RPBE on r2SCAN geometries gives one impact of a neutral 15 eV Ar atom on Cu(111) without adsorbates (incident along the normal, on a line that passes 0.71 Å from Cu at the top and 1.90 Å from Cu at the top, slab at 0 K, at the moment of the greatest force on the projectile) (remark: not checked against measurements; one trajectory, not a mean) a potential energy U, with U = 0 for the slab at rest and the projectile infinitely far away of 9.93 eV.
RPBE on r2SCAN geometries gives one impact of a neutral 48 eV Ar atom on (0001) plane of graphite (incident along the normal, aimed at a point 0.1 Å from the middle of the widest gap between the top atoms, on a line that passes 1.32 Å from C at the top and 1.36 Å from C at the top, slab at 0 K, at the moment of the greatest force on the projectile) (remark: not checked against measurements; one trajectory, not a mean) a potential energy U, with U = 0 for the slab at rest and the projectile infinitely far away of 22.14 eV.